With DFT-PBE, we obtain for NbMoO₄ [Cmmm] a crystallographic density Dx of 6.044 g/cm3, an average nearest-neighbour interatomic distance of 2.008 angstrom, a length of lattice vector a of 6.991 angstrom, a b-axis length of 7.028 angstrom, a cell parameter along the c axis of 2.828 angstrom and an average of the 6 shortest interatomic distances from the Mo site of 2.031 angstrom.

Calculations on FePt3Pd2 [Pmmm] with DFT-PBE yield a crystallographic density Dx of 15.77 g/cm3, an average nearest-neighbour interatomic distance of 2.721 angstrom, a length of lattice vector a of 2.769 angstrom, a b-axis length of 3.878 angstrom, a cell parameter along the c axis of 16.75 angstrom and an average of the 12 shortest interatomic distances from the Pd site of 2.781 angstrom.

With DFT-PBE, we obtain for Ta₄Si₃Ge [Pmmm] a crystallographic density Dx of 11.32 g/cm3, an average nearest-neighbour interatomic distance of 2.598 angstrom, a length of lattice vector a of 3.576 angstrom, a b-axis length of 4.747 angstrom, a cell parameter along the c axis of 7.607 angstrom and an average of the 12 shortest interatomic distances from the Ta site of 2.875 angstrom.

With DFT-PBEsol, we obtain for ZrHf2NbSi4 [Pmmm] a crystallographic density Dx of 8.098 g/cm3, an average nearest-neighbour interatomic distance of 2.671 angstrom, a length of lattice vector a of 3.778 angstrom, a b-axis length of 4.675 angstrom, a cell parameter along the c axis of 7.588 angstrom and an average of the 4 shortest interatomic distances from the Zr site of 2.673 angstrom.

Calculations on AuGaTe₂ [P-3m1] with DFT-r2SCAN yield a crystallographic density Dx of 8.702 g/cm3, an average nearest-neighbour interatomic distance of 2.913 angstrom, a length of lattice vector a of 4.054 angstrom, a cell parameter along the c axis of 6.995 angstrom and an average of the 6 shortest interatomic distances from the Ga site of 2.940 angstrom.

Calculations on CaAl₂ZrO₆ [R32] with DFT-PBE yield a crystallographic density Dx of 4.616 g/cm3, an average nearest-neighbour interatomic distance of 1.951 angstrom, a length of lattice vector a of 5.254 angstrom, a cell parameter along the c axis of 12.70 angstrom and an average of the 12 shortest interatomic distances from the Ca site of 2.646 angstrom.

Calculations on RuIr2 [Amm2] with DFT (LDA) yield a crystallographic density Dx of 19.59 g/cm3, an average nearest-neighbour interatomic distance of 2.663 angstrom, a length of lattice vector a of 4.325 angstrom, a b-axis length of 2.707 angstrom, a cell parameter along the c axis of 14.06 angstrom and an average of the 12 shortest interatomic distances from the Ir site of 2.690 angstrom.

With DFT-PBE, we obtain for Al₄PNS₃ [P-6m2] a crystallographic density Dx of 2.677 g/cm3, an average nearest-neighbour interatomic distance of 2.335 angstrom, a length of lattice vector a of 7.477 angstrom, a cell parameter along the c axis of 3.192 angstrom and an average of the 6 shortest interatomic distances from the N site of 2.341 angstrom.

Calculations on Ge2SSe [R-3m] with rev-vdW-DF2 yield a crystallographic density Dx of 5.047 g/cm3, an average nearest-neighbour interatomic distance of 2.743 angstrom, a length of lattice vector a of 3.908 angstrom, a cell parameter along the c axis of 19.12 angstrom and a closest interatomic contact involving germanium of 2.724 angstrom.

With DFT-r2SCAN, we obtain for WMoPdSi3 [Amm2] a crystallographic density Dx of 9.245 g/cm3, an average nearest-neighbour interatomic distance of 2.565 angstrom, a length of lattice vector a of 4.519 angstrom, a b-axis length of 4.521 angstrom, a cell parameter along the c axis of 8.273 angstrom and an average of the 10 shortest interatomic distances from the Pd site of 2.685 angstrom.

With DFT (LDA), we obtain for RbNa5S6 [Amm2] a crystallographic density Dx of 2.392 g/cm3, an average nearest-neighbour interatomic distance of 2.487 angstrom, a length of lattice vector a of 5.230 angstrom, a b-axis length of 13.32 angstrom, a cell parameter along the c axis of 7.824 angstrom and an average of the 6 shortest interatomic distances from the Rb site of 3.061 angstrom.

With DFT-r2SCAN, we obtain for silver chloride (AgCl) [F-43m] a crystallographic density Dx of 4.447 g/cm3, an average nearest-neighbour interatomic distance of 2.590 angstrom, a length of lattice vector a of 5.982 angstrom and a closest interatomic contact involving silver of 2.590 angstrom. In experiments on AgCl (cerargyrite, Fm-3m), the density is 5.56 g/cm³ (given as specific gravity).

With DFT-PBEsol, we obtain for rock-salt ZrN [Fm-3m] (+2.25% uniaxial strain along [001]) a crystallographic density Dx of 7.287 g/cm3, an average nearest-neighbour interatomic distance of 2.269 angstrom, a min. N–1NN distance of 2.269 angstrom, a maximum distance from N to its first-shell neighbors of 2.328 angstrom and a ⟨ε⊥⟩ of -0.348 %. As measured, unstrained ZrN (fcc, Fm-3m) has a density of 7.09 g/cm³.

Calculations on TaMoSe4 [P-6m2] with PBE+D3(BJ) yield a crystallographic density Dx of 7.980 g/cm3, an average nearest-neighbour interatomic distance of 2.562 angstrom, a length of lattice vector a of 3.354 angstrom, a cell parameter along the c axis of 12.66 angstrom and an average of the 6 shortest interatomic distances from the Ta site of 2.581 angstrom.

Calculations on cubic germanium selenide with DFT-r2SCAN yield a crystallographic density Dx of 5.682 g/cm3, an average nearest-neighbour interatomic distance of 2.808 angstrom, a length of lattice vector a of 5.617 angstrom and an average of the 6 shortest interatomic distances from the Se site of 2.808 angstrom. In the lab, it shows a = 5.73 Å (high-temperature cubic B1). In the lab, GeSe (Pnma) shows a density of 5.6 g/cm³.

With DFT-r2SCAN, we obtain for HfTiN₂ [P4/mmm] a crystallographic density Dx of 9.928 g/cm3, an average nearest-neighbour interatomic distance of 2.198 angstrom, a length of lattice vector a of 3.111 angstrom, a cell parameter along the c axis of 4.396 angstrom and an average of the 6 shortest interatomic distances from the Ti site of 2.199 angstrom.

Calculations on Cu3IBr2 [P-3m1] with DFT-PBE yield a crystallographic density Dx of 6.264 g/cm3, an average nearest-neighbour interatomic distance of 2.751 angstrom, a length of lattice vector a of 3.926 angstrom, a cell parameter along the c axis of 9.480 angstrom and an average of the 6 shortest interatomic distances from the Cu site of 2.763 angstrom.

Calculations on CoRhAl₂ [P4/mmm] with DFT-PBE yield a crystallographic density Dx of 7.059 g/cm3, an average nearest-neighbour interatomic distance of 2.523 angstrom, a length of lattice vector a of 2.948 angstrom, a cell parameter along the c axis of 5.842 angstrom and an average of the 8 shortest interatomic distances from the Rh site of 2.591 angstrom.

Calculations on LiZnSn₂ [P-3m1] with DFT-PBE yield a crystallographic density Dx of 5.652 g/cm3, an average nearest-neighbour interatomic distance of 2.784 angstrom, a length of lattice vector a of 4.351 angstrom, a cell parameter along the c axis of 5.551 angstrom and an average of the 8 shortest interatomic distances from the Zn site of 2.789 angstrom.

With DFT-PBE, we obtain for YAu₂Si₂ [I4/mmm] a crystallographic density Dx of 9.591 g/cm3, an average nearest-neighbour interatomic distance of 2.590 angstrom, a length of lattice vector a of 4.268 angstrom, a cell parameter along the c axis of 10.24 angstrom and an average of the 16 shortest interatomic distances from the Y site of 3.282 angstrom. Experiment gives YAu2Si2 (I4/mmm) a = 4.23, c = 10.18 Å (ThCr2Si2 type, X-ray powder diffraction).

Calculations on SrCaCo4As4 [C2/m] with DFT-PBEsol yield a crystallographic density Dx of 6.673 g/cm3, an average nearest-neighbour interatomic distance of 2.464 angstrom, a length of lattice vector a of 11.19 angstrom, a b-axis length of 3.973 angstrom, a cell parameter along the c axis of 7.942 angstrom and a conventional unit cell angle β of 110.8 °.

Calculations on GaSbBr [P-3m1] with PBE+D3(BJ) yield a crystallographic density Dx of 5.715 g/cm3, an average nearest-neighbour interatomic distance of 2.833 angstrom, a length of lattice vector a of 4.147 angstrom, a cell parameter along the c axis of 10.59 angstrom and an average of the 3 shortest interatomic distances from the Br site of 3.043 angstrom.

Calculations on Pb4SSeTe2 [C2/m] with DFT-PBE yield a crystallographic density Dx of 7.818 g/cm3, an average nearest-neighbour interatomic distance of 3.106 angstrom, a length of lattice vector a of 14.85 angstrom, a b-axis length of 4.477 angstrom, a cell parameter along the c axis of 7.754 angstrom and a conventional unit cell angle β of 100.0 °.

Calculations on GeTaCSn [P3m1] with DFT-PBEsol yield a crystallographic density Dx of 8.410 g/cm3, an average nearest-neighbour interatomic distance of 2.299 angstrom, a length of lattice vector a of 3.397 angstrom, a cell parameter along the c axis of 22.77 angstrom and a d_avg (Ta site to first-shell neighbours) of 2.040 angstrom.